| Compound | System | Functional | Remark | Energy of the substitutional N above the most stable state of N there [eV] | Energy of the interstitial N above the most stable state of N there [eV] |
|---|---|---|---|---|---|
| N diffusion along the coincidence interface of Mo(110) with Ti-terminated TiN(111) | matched at 14:13 surface cells, rotated by 0.8°, TiN strained by 0.2% and -2.7% | DFT-PBEsol | the same calculation in r2SCAN missed its lab check; an idealized interface | 2.70 | 0.00 |
| N diffusion along the Σ5 (001) twist grain boundary in fcc Rh | - | RPBE | the same calculation in r2SCAN missed its lab check | 0.59 | 0.00 |
| N diffusion along the coincidence interface of Rh(111) with Ta-terminated WC-type TaN(0001) | matched at 16:13 surface cells, rotated by 13.9°, TaN strained by 1.5% and 1.5% | RPBE | the same calculation in r2SCAN missed its lab check; an idealized interface | 1.09 | 0.00 |
| N diffusion along the Σ11 (113)[1-10] symmetric tilt grain boundary in fcc Cu | - | DFT-PBEsol | the same calculation in r2SCAN missed its lab check | 0.84 | 0.00 |